Calculated properties

DFT-r2SCAN predicts that the Fe-Co-Pd-Mn compound Fe3CoPdMn (#156) has an average DOS within approximately ±0.2 eV of the Fermi level of 0.635 states/eV per atom, a spin polarization ratio near the Fermi energy of -58.31 %, a largest on-site spin moment of 3.711 Bohr magnetons and an orbital part of the moment on the most strongly magnetic element of 0.009 Bohr magnetons.
v2-sregTM predicts that the Co-Al compound Co7Al (#225) (-0.8% (001) biaxial strain) has an average DOS within approximately ±0.2 eV of the Fermi level of 0.676 states/eV per atom, a spin polarization ratio near the Fermi energy of -40.55 % and a largest on-site spin moment of 1.652 Bohr magnetons.
DFT (LDA) gives cadmium platinum gallium germanide (Cd3PtGa3Ge2) (#189) (using the Mg3PtGa3Ge2 cell parameters) (remark: doubtful) an average DOS within approximately ±0.2 eV of the Fermi level of 0.388 states/eV per atom.
DFT (LDA) gives the Hf-Ni compound HfNi7 (#187) an average DOS within approximately ±0.2 eV of the Fermi level of 1.590 states/eV per atom, a spin polarization ratio near the Fermi energy of -39.41 % and a largest on-site spin moment of 0.293 Bohr magnetons.
r2SCAN+D3(BJ) predicts that Ce2Cl2Ge (#164) (at a pressure of 4 GPa) has an average DOS within approximately ±0.2 eV of the Fermi level of 3.467 states/eV per atom, a spin polarization ratio near the Fermi energy of 93.27 % and a largest on-site spin moment of 0.762 Bohr magnetons.
TM gives iron platinum nickel nitride (Fe2PtNiN) (#123) (at a pressure of 10 GPa) an average DOS within approximately ±0.2 eV of the Fermi level of 0.697 states/eV per atom, a spin polarization ratio near the Fermi energy of -67.18 % and a largest on-site spin moment of 2.657 Bohr magnetons.
DFT-PBEsol gives AsInSTe2 (#44) (using the InSbSTe2 cell parameters) (remark: doubtful) an average DOS within approximately ±0.2 eV of the Fermi level of 0.489 states/eV per atom.
DFT-r2SCAN predicts that calcium yttrium telluride (Ca3YTe4) (#65) has an average DOS within approximately ±0.2 eV of the Fermi level of 0.294 states/eV per atom, a G_VRH of 28.63 GPa, a Young's modulus (Voigt–Reuss–Hill average) of 71.04 GPa, a Poisson's ratio (Voigt–Reuss–Hill average) of 0.241, an isotropic aggregate VP of 4.200 km/s and a polycrystalline transverse sound velocity of 2.454 km/s.
DFT-r2SCAN gives Ga2Sb2Se3Te3 (#44) an average DOS within approximately ±0.2 eV of the Fermi level of 0.416 states/eV per atom.
DFT-PBEsol predicts that Co2HfNi2Zn2Zr (#115) has an average DOS within approximately ±0.2 eV of the Fermi level of 0.766 states/eV per atom.
DFT-r2SCAN predicts that CuHfF6 (R-3) (remark: doubtful) has an average DOS within approximately ±0.2 eV of the Fermi level of 0.537 states/eV per atom, a spin polarization ratio near the Fermi energy of -100 % and a largest on-site spin moment of 0.819 Bohr magnetons.
DFT (LDA) gives the Hf-Zr-Ru-Bi compound Hf3Zr3RuBi2 (#189) an average DOS within approximately ±0.2 eV of the Fermi level of 0.949 states/eV per atom.
DFT-r2SCAN gives lithium iron lead oxide (LiFePb2O6) (#87) an average DOS within approximately ±0.2 eV of the Fermi level of 0.297 states/eV per atom, a spin polarization ratio near the Fermi energy of -4.01 % and a largest on-site spin moment of 2.155 Bohr magnetons.
r2SCAN+D3(BJ)-ATM gives Hf2C (P-3m1) (on the lattice of Nb2C) an average DOS within approximately ±0.2 eV of the Fermi level of 0.468 states/eV per atom and an average electron speed at the Fermi level of 3.841 10⁵ m/s.
DFT-r2SCAN predicts that the Sr-Zn compound SrZn5 (#216) has an average DOS within approximately ±0.2 eV of the Fermi level of 0.360 states/eV per atom.
SCAN+rVV10 gives calcium copper zinc selenide (CaCuZn2Se4) (#121) (remark: doubtful: the average over energy may be far from the value at the Fermi level itself, and can even change the other way) an average DOS within approximately ±0.2 eV of the Fermi level of 0.956 states/eV per atom.
DFT-r2SCAN predicts that Au2AsSe (R-3m) (on the lattice of Au2SbSe) has an average DOS within approximately ±0.2 eV of the Fermi level of 0.470 states/eV per atom and an average electron speed at the Fermi level of 7.672 10⁵ m/s.
PBEsol+D3 gives the Ca-La-Zn compound CaLaZn (#107) an average DOS within approximately ±0.2 eV of the Fermi level of 0.891 states/eV per atom and an average electron speed at the Fermi level of 2.691 10⁵ m/s.
DFT-r2SCAN gives Ti4Co3Ni (Amm2) an average DOS within approximately ±0.2 eV of the Fermi level of 0.710 states/eV per atom.
DFT-PBEsol predicts that fcc Fe (Fm-3m) (-1% uniaxial strain along [110]) has an average DOS within approximately ±0.2 eV of the Fermi level of 1.605 states/eV per atom, an average electron speed at the Fermi level of 3.788 10⁵ m/s, a spin polarization ratio near the Fermi energy of -7.86 %, a largest on-site spin moment of 0.374 Bohr magnetons, a strain energy Es of 1.723 meV per atom and a stress along the uniaxial loading direction (positive for tension) of -5.312 GPa. Measurements on unstrained Fe (fcc, Fm-3m) find an ordered moment of 0.7 μB (for Fe, metastable fcc phase).
DFT-r2SCAN gives the Co-Cu-Al compound Co3CuAl2 (#156) (at a pressure of 1.5 GPa) an average DOS within approximately ±0.2 eV of the Fermi level of 0.470 states/eV per atom, a spin polarization ratio near the Fermi energy of -27.26 % and a largest on-site spin moment of 1.724 Bohr magnetons.
PBEsol+SOC gives iron iodide (FeI3) (#193) (using the RuI3 cell parameters) (remark: doubtful) an average DOS within approximately ±0.2 eV of the Fermi level of 1.552 states/eV per atom.
LDA (VWN) predicts that the Co-Cu compound Co4Cu5 (#139) has an average DOS within approximately ±0.2 eV of the Fermi level of 0.877 states/eV per atom, a spin polarization ratio near the Fermi energy of -62.18 % and a largest on-site spin moment of 1.533 Bohr magnetons.
DFT (LDA) gives Ge4PtS3Te2 (#107) an average DOS within approximately ±0.2 eV of the Fermi level of 0.351 states/eV per atom.
MS0 gives the Ag-Cu-Al compound Ag2CuAl6 (#71) an average DOS within approximately ±0.2 eV of the Fermi level of 0.286 states/eV per atom.
DFT-PBEsol predicts that the Cd-In compound Cd3In (#221) (+2.4% biaxial strain parallel to (001), zero out-of-plane strain) has an average DOS within approximately ±0.2 eV of the Fermi level of 0.362 states/eV per atom, an average electron speed at the Fermi level of 13.71 10⁵ m/s, a strain energy Es of 7.354 meV per atom and a mean in-plane normal stress in the tension-positive convention of 2.566 GPa.
DFT-r2SCAN predicts that Ta3NbRu4 (I4/mmm) (+1.6% uniaxial strain along [110], other dimensions held) has an average DOS within approximately ±0.2 eV of the Fermi level of 0.798 states/eV per atom, a strain energy Es of 5.296 meV per atom and a stress along the uniaxial loading direction (positive for tension) of 6.807 GPa.
LAK predicts that Zr2NiSbP (P63/mmc) has an average DOS within approximately ±0.2 eV of the Fermi level of 0.585 states/eV per atom.
optB88-vdW gives infinite-layer CuO2Sr (#123) (at a pressure of 4 GPa) an average DOS within approximately ±0.2 eV of the Fermi level of 0.182 states/eV per atom and an average electron speed at the Fermi level of 6.641 10⁵ m/s.
DFT-r2SCAN gives Ag5Cd2 (P-1) (on the lattice of Ag5Zn2) an average DOS within approximately ±0.2 eV of the Fermi level of 0.261 states/eV per atom.
MS-B86bl gives Cd5Cu (Cmmm) (at 4 GPa) an average DOS within approximately ±0.2 eV of the Fermi level of 0.333 states/eV per atom.
DFT (LDA) predicts that the Mg-Ag-Cd compound Mg2Ag3Cd3 (#187) has an average DOS within approximately ±0.2 eV of the Fermi level of 0.306 states/eV per atom.